First-principles data

β-PbO2, under biaxial strain of +2.4% in the (100) plane, other dimensions fixed by DFT (PBEsol) -> average nearest-neighbor distance ⟨d_NN⟩ 2.209 Å, shortest O–neighbor distance in the first coordination shell 2.209 Å, maximum first-shell bond length around oxygen 2.220 Å
monoclinic HgCu2GeS2Te2 in C2, No. 5, under biaxial strain of +2% in the (010) plane, other dimensions fixed by DFT (r2SCAN) -> average nearest-neighbor distance ⟨d_NN⟩ 2.437 Å, shortest Te–neighbor distance in the first coordination shell 2.628 Å, maximum first-shell bond length around tellurium 2.825 Å
tetragonal ordered Sc0.25In0.25Al0.5N in P-4m2, No. 115, under biaxial strain of +2.4% in the (100) plane, other dimensions fixed by DFT (r2SCAN) -> average nearest-neighbor distance ⟨d_NN⟩ 2.001 Å, shortest N–neighbor distance in the first coordination shell 1.938 Å, maximum first-shell bond length around nitrogen 2.180 Å
rhombohedral GaCdSbS in R3m, No. 160, under biaxial strain of -2.4% in the (11-20) plane, other dimensions fixed by hybrid DFT (HSE06) -> average nearest-neighbor distance ⟨d_NN⟩ 2.439 Å, shortest Ga–neighbor distance in the first coordination shell 2.306 Å, maximum first-shell bond length around gallium 2.588 Å
TiMoS3Se in P3m1, +2.25% uniaxial strain along [11-20], other dimensions held by r2SCAN+D3(BJ) -> average nearest-neighbor distance ⟨d_NN⟩ 2.437 Å, shortest Ti–neighbor distance in the first coordination shell 2.421 Å, maximum first-shell bond length around titanium 2.438 Å
orthorhombic ordered In0.6Ga0.4As in Imm2, No. 44, constrained to the In3Ga2P5 lattice by DFT (r2SCAN) -> average nearest-neighbor distance ⟨d_NN⟩ 2.427 Å, average As-site bond length (4 nearest neighbors) 2.481 Å
tetragonal PbCd2S2Te in I-4m2, No. 119, constrained to the Cd2HgS2Te lattice by hybrid DFT (HSE06) -> average nearest-neighbor distance ⟨d_NN⟩ 2.580 Å, average Pb-site bond length (4 nearest neighbors) 2.747 Å
Ba2ZnWO6 in Fm-3m, +3.6% biaxial strain in the (110) plane, other dimensions held by hybrid DFT (HSE06) -> average nearest-neighbor distance ⟨d_NN⟩ 2.150 Å, shortest O–neighbor distance in the first coordination shell 1.935 Å, maximum first-shell bond length around oxygen 2.271 Å
hexagonal CdCaAsH in P63mc, No. 186, +1.5% uniaxial deformation along [11-20], cell otherwise fixed by DFT (r2SCAN) -> average nearest-neighbor distance ⟨d_NN⟩ 2.232 Å, shortest H–neighbor distance in the first coordination shell 1.851 Å, maximum first-shell bond length around hydrogen 1.851 Å
LiNiAl2 in Fm-3m, on the lattice of LiPtAl2 by DFT (r2SCAN) -> average nearest-neighbor distance ⟨d_NN⟩ 2.618 Å, average Ni-site bond length (8 nearest neighbors) 2.618 Å
h-BN in P63/mmc, +1.5% uniaxial strain along [1-100], other dimensions held by r2SCAN+rVV10 -> average nearest-neighbor distance ⟨d_NN⟩ 1.451 Å, shortest B–neighbor distance in the first coordination shell 1.451 Å, maximum first-shell bond length around boron 1.461 Å
NaO3 in P21, +1% uniaxial strain along [001], other dimensions held by DFT (r2SCAN) -> average nearest-neighbor distance ⟨d_NN⟩ 1.601 Å, shortest O–neighbor distance in the first coordination shell 1.341 Å, maximum first-shell bond length around oxygen 1.351 Å
In2GaAs2Sb in P-3m1, +3.38% shear strain between [0001] and [1-100] by DFT (r2SCAN) -> average nearest-neighbor distance ⟨d_NN⟩ 2.764 Å, shortest Sb–neighbor distance in the first coordination shell 3.010 Å, maximum first-shell bond length around antimony 3.113 Å
monoclinic PbSnSr2Si in Pm, No. 6, constrained to the Sr2SnSiGe lattice by DFT (r2SCAN) -> average nearest-neighbor distance ⟨d_NN⟩ 2.868 Å, average Pb-site bond length (2 nearest neighbors) 2.601 Å
fluorite-type NiSi2, under biaxial strain of -2.25% in the (110) plane, other dimensions fixed by DFT (r2SCAN) -> average nearest-neighbor distance ⟨d_NN⟩ 2.287 Å, shortest Ni–neighbor distance in the first coordination shell 2.287 Å, maximum first-shell bond length around nickel 2.306 Å
Bi2S2Te in C2/m, +1.5% uniaxial strain along [100], other dimensions held by r2SCAN+D3(BJ) -> average nearest-neighbor distance ⟨d_NN⟩ 2.847 Å, shortest S–neighbor distance in the first coordination shell 2.750 Å, maximum first-shell bond length around sulfur 2.769 Å
orthorhombic Ag3Ca2 in Immm, No. 71, constrained to the Ca2Pd3 lattice by DFT (r2SCAN) -> average nearest-neighbor distance ⟨d_NN⟩ 2.749 Å, Ag-site bond distance averaged over the first neighbor shell 2.872 Å
TcAgF6 in R-3 by DFT (PBEsol) (remark: doubtful) -> average nearest-neighbor distance ⟨d_NN⟩ 1.943 Å, lattice parameter a 5.272 Å, average Tc-site bond length (6 nearest neighbors) 1.884 Å
trigonal Al2ZnAu2La in P-3m1, No. 164, constrained to the LaAu2ZnGa2 lattice by DFT (r2SCAN) -> average nearest-neighbor distance ⟨d_NN⟩ 2.723 Å, average Al-site bond length (10 nearest neighbors) 2.919 Å
LuCuAl in P63mc, on the lattice of LuCuSn by DFT (r2SCAN) -> average nearest-neighbor distance ⟨d_NN⟩ 2.757 Å, average Al-site bond length (10 nearest neighbors) 3.004 Å
hexagonal ZnRbAs in P-6m2, No. 187, constrained to the KZnAs lattice by hybrid DFT (HSE06) -> average nearest-neighbor distance ⟨d_NN⟩ 2.819 Å, average Rb-site bond length (12 nearest neighbors) 3.576 Å
orthorhombic Ti2N in Pmmn, No. 59, constrained to the Mo2N lattice by DFT (r2SCAN) -> average nearest-neighbor distance ⟨d_NN⟩ 2.038 Å, Ti-site bond distance averaged over the first neighbor shell 2.058 Å
trigonal W2HfO8 in P-3m1, No. 164, under biaxial strain of +1.6% in the (0001) plane, other dimensions fixed by HSE06+D3 -> average nearest-neighbor distance ⟨d_NN⟩ 1.794 Å, shortest W–neighbor distance in the first coordination shell 1.716 Å, maximum first-shell bond length around tungsten 1.801 Å
orthorhombic CuSrO2 in Cmcm, No. 63, under +3.6% shear between [010] and [001] by DFT (r2SCAN) -> average nearest-neighbor distance ⟨d_NN⟩ 2.036 Å, shortest Sr–neighbor distance in the first coordination shell 2.484 Å, maximum first-shell bond length around strontium 2.683 Å